* In-Zn-O in the amorphous phase (In:Zn at. ratio 1:5), Zn atom (bonded to 4 O; 2.85 Å from the defect) at interstitial H (charge -1; as H on metal; nearest metals Zn at 1.7 Å, In at 1.9 Å, In at 2.8 Å, Zn at 2.8 Å and Zn at 2.9 Å): HSE06 on r²SCAN geometries (remark: such values missed their lab check; a learned potential made the glass; usually not the lowest form at this charge) quadrupole coupling C_Q of ⁶⁷Zn -20.6 MHz
* In-Zn-O in the amorphous phase (In:Zn at. ratio 1:1), Zn atom (bonded to 4 O; 3.44 Å from the defect) at an O vacancy (charge +2; the missing O was bonded to 4 In; nearest metals In at 2.3 Å, In at 2.5 Å, In at 2.7 Å, In at 2.8 Å and Zn at 3.1 Å): LAK on r²SCAN geometries (remark: such values missed their lab check; a learned potential made the glass; includes a lasting rearrangement of the glass) quadrupole coupling C_Q of ⁶⁷Zn 16.9 MHz
* amorphous In-Zn oxide (In:Zn = 5:1), Zn atom (bonded to 4 O at 1.91 to 2.01 Å), defect-free, quenched sample 6: LAK on r²SCAN geometries (remark: such values missed their lab check; a learned potential made the glass) quadrupole coupling C_Q of ⁶⁷Zn 19.0 MHz
* amorphous In-Ga-Zn oxide (In:Ga:Zn = 1:3:6), Zn atom (neighbours O at 1.89, 1.95 and 2.02 Å; H at 1.71 Å; nearest metal Zn at 2.86 Å; 1.71 Å from the defect) at interstitial H (charge -1; as H on metal; nearest metals Zn at 1.7 Å, Zn at 1.8 Å, Zn at 1.9 Å, Zn at 2.4 Å and Ga at 3.1 Å): HSE06 on r²SCAN geometries (remark: such values missed their lab check; a learned potential made the glass; usually not the lowest form at this charge; includes a lasting rearrangement of the glass; the sign means little, as η is near 1) quadrupole coupling C_Q of ⁶⁷Zn -27.9 MHz, field-gradient asymmetry η 0.96
* Ga-Zn-O in the amorphous phase (Ga:Zn at. ratio 1:2), Zn atom (neighbours O at 1.92, 1.94 and 2.27 Å; H at 1.58 Å; nearest metal Zn at 2.73 Å; 1.58 Å from the defect) at interstitial H (charge -1; as H on metal; nearest metals Zn at 1.6 Å, Zn at 2.0 Å, Zn at 2.7 Å, Zn at 2.9 Å and Zn at 3.0 Å): r2SCAN meta-GGA (remark: such values missed their lab check; a learned potential made the glass; usually not the lowest form at this charge; includes a lasting rearrangement of the glass) quadrupole coupling C_Q of ⁶⁷Zn 35.7 MHz, field-gradient asymmetry η 0.81
* amorphous In-Ga-Zn oxide (In:Ga:Zn = 1:1:2), Zn atom (bonded to 4 O; 2.95 Å from the defect) at an O vacancy with one H 2.4 Å away (charge -1; as H on metal; the missing O was bonded to 1 In, 1 Ga and 2 Zn; the metals nearest to the vacant site are Zn at 1.5 Å, Zn at 1.6 Å, In at 2.0 Å, Ga at 3.0 Å and Ga at 3.6 Å): r2SCAN meta-GGA (remark: such values missed their lab check; a learned potential made the glass; it may ionize in a larger cell; metals trap two of the electrons, and in HSE06 such forms are almost never as stable as charge +1; includes a lasting rearrangement of the glass) quadrupole coupling C_Q of ⁶⁷Zn 22.5 MHz, field-gradient asymmetry η 0.38
* Ga-Zn-O in the amorphous phase (Ga:Zn at. ratio 1:5), Zn atom (bonded to 3 O and 1 H; to 4 O without the defect; 1.81 Å from the defect) at an O vacancy holding two H (charge 0; as two H on metals; the missing O was bonded to 2 Ga and 1 Zn; nearest metals Ga at 1.8 Å, Zn at 2.0 Å, Ga at 2.8 Å, Zn at 3.2 Å and Zn at 3.3 Å): LAK on r²SCAN geometries (remark: such values missed their lab check; a learned potential made the glass; includes a lasting rearrangement of the glass) quadrupole coupling C_Q of ⁶⁷Zn 22.0 MHz
* amorphous In-Ga-Zn-O (In:Ga:Zn = 2:1:3), Zn atom (bonded to 4 O at 1.92 to 2.06 Å), defect-free, melt-quenched sample 4: LAK on r²SCAN geometries (remark: such values missed their lab check; a learned potential made the glass) quadrupole coupling C_Q of ⁶⁷Zn 13.2 MHz
* In-Zn-O in the amorphous phase (In:Zn at. ratio 1:2), Zn atom (bonded to 4 O; 2.43 Å from the defect) at interstitial H (charge -1; as a hydroxyl; nearest metals Zn at 2.4 Å, Zn at 2.4 Å, Zn at 2.4 Å, Zn at 2.4 Å and In at 2.5 Å): LAK on r²SCAN geometries (remark: such values missed their lab check; a learned potential made the glass; it may ionize in a larger cell; metals trap two of the electrons, and in HSE06 such forms are almost never as stable as charge +1) quadrupole coupling C_Q of ⁶⁷Zn 22.3 MHz
* amorphous In-Ga-Zn-O (In:Ga:Zn = 4:1:1), Zn atom (bonded to 4 O; 3.54 Å from the defect) at interstitial H (charge +1; as a hydroxyl; nearest metals Ga at 2.7 Å, In at 2.7 Å, In at 2.8 Å, In at 2.9 Å and In at 3.0 Å): r2SCAN meta-GGA (remark: such values missed their lab check; a learned potential made the glass; includes a lasting rearrangement of the glass) quadrupole coupling C_Q of ⁶⁷Zn -23.4 MHz, field-gradient asymmetry η 0.69
* In-Zn-O in the amorphous phase (In:Zn at. ratio 1:3), Zn atom (bonded to 4 O at 1.95 to 2.05 Å), defect-free, melt-quenched sample 6: r²SCAN with semicore states (remark: such values missed their lab check; a learned potential made the glass) quadrupole coupling C_Q of ⁶⁷Zn 19.3 MHz
* In-Zn-O in the amorphous phase (In:Zn at. ratio 2:1), Zn atom (neighbours O at 2.11, 2.12, 2.15 and 2.25 Å; H at 1.64 Å; nearest metal Zn at 3.14 Å; 1.64 Å from the defect) at interstitial H (charge -1; as H on metal; nearest metals Zn at 1.6 Å, Zn at 2.4 Å, In at 2.7 Å, In at 3.3 Å and In at 3.4 Å): r2SCAN meta-GGA (remark: such values missed their lab check; a learned potential made the glass; usually not the lowest form at this charge) quadrupole coupling C_Q of ⁶⁷Zn -19.7 MHz, field-gradient asymmetry η 0.72
* amorphous In-Ga-Zn-O (In:Ga:Zn = 1:1:4), Zn atom (neighbours O at 1.91, 2.04 and 2.16 Å; H at 1.65 Å; nearest metal Zn at 2.76 Å; 1.65 Å from the defect) at an O vacancy with one H 2.1 Å away (charge -1; as H on metal; the missing O was bonded to 1 Ga and 2 Zn; the metals nearest to the vacant site are Ga at 1.5 Å, Zn at 1.6 Å, Zn at 1.9 Å, Ga at 3.3 Å and Zn at 3.4 Å): LAK on r²SCAN geometries (remark: such values missed their lab check; a learned potential made the glass; it may ionize in a larger cell; metals trap two of the electrons, and in HSE06 such forms are almost never as stable as charge +1) quadrupole coupling C_Q of ⁶⁷Zn 29.7 MHz, field-gradient asymmetry η 0.33
* amorphous In-Ga-Zn-O (In:Ga:Zn = 3:1:1), Zn atom (bonded to 5 O at 1.94 to 2.15 Å), defect-free, melt-quenched sample 8: LAK on r²SCAN geometries (remark: such values missed their lab check; a learned potential made the glass) quadrupole coupling C_Q of ⁶⁷Zn 17.3 MHz
* Ga-Zn-O in the amorphous phase (Ga:Zn at. ratio 5:1), Zn atom (neighbours O at 1.98, 2.02, 2.16 and 2.18 Å; H at 1.68 Å; nearest metal Ga at 2.75 Å; 1.68 Å from the defect) at interstitial H (charge -1; as H on metal; nearest metals Zn at 1.7 Å, Ga at 1.7 Å, Zn at 2.8 Å, Ga at 3.1 Å and Ga at 3.1 Å): LAK on r²SCAN geometries (remark: such values missed their lab check; a learned potential made the glass; usually not the lowest form at this charge) quadrupole coupling C_Q of ⁶⁷Zn 20.6 MHz, field-gradient asymmetry η 0.34
* amorphous In-Ga-Zn-O (In:Ga:Zn = 2:1:2), Zn atom (bonded to 4 O at 1.90 to 2.02 Å), defect-free, melt-quenched sample 5: r²SCAN with semicore states (remark: such values missed their lab check; a learned potential made the glass) quadrupole coupling C_Q of ⁶⁷Zn 16.3 MHz
* amorphous In-Ga-Zn-O (In:Ga:Zn = 5:1:6), Zn atom (bonded to 5 O; 3.24 Å from the defect) at interstitial H (charge -1; as H on metal; nearest metals In at 1.8 Å, Ga at 2.2 Å, Zn at 2.6 Å, Zn at 2.7 Å and Ga at 2.9 Å): HSE06 on r²SCAN geometries (remark: such values missed their lab check; a learned potential made the glass; usually not the lowest form at this charge) quadrupole coupling C_Q of ⁶⁷Zn 13.4 MHz
* low-density a-InGaZnO4 model with ρ = 5.53 g·cm⁻³, Zn atom (bonded to 5 O; 3.67 Å from the defect) at interstitial H (charge +1; as a hydroxyl; nearest metals Ga at 2.3 Å, Zn at 2.4 Å, Zn at 2.5 Å, Zn at 2.5 Å and Ga at 2.9 Å): LAK on r²SCAN geometries (remark: such values missed their lab check; a learned potential made the glass) quadrupole coupling C_Q of ⁶⁷Zn -27.5 MHz
* amorphous In-Ga-Zn oxide (In:Ga:Zn = 1:3:2), Zn atom (bonded to 4 O at 1.94 to 2.10 Å), defect-free, quenched sample 6: r²SCAN with semicore states (remark: such values missed their lab check; a learned potential made the glass) quadrupole coupling C_Q of ⁶⁷Zn 37.5 MHz
* amorphous In-Ga-Zn-O (In:Ga:Zn = 1:4:1), Zn atom (with a share of the trapped electrons; neighbours O at 2.06, 2.16, 2.21, 2.22 and 2.41 Å; nearest metal Ga at 2.56 Å; 5.58 Å from the defect) at interstitial H (charge -1; as a hydroxyl; nearest metals Ga at 2.4 Å, Ga at 2.6 Å, Zn at 2.7 Å, Ga at 2.8 Å and In at 3.0 Å): HSE06 on r²SCAN geometries (remark: such values missed their lab check; a learned potential made the glass; it may ionize in a larger cell; metals trap two of the electrons, and in HSE06 such forms are almost never as stable as charge +1) quadrupole coupling C_Q of ⁶⁷Zn -9.3 MHz, field-gradient asymmetry η 0.74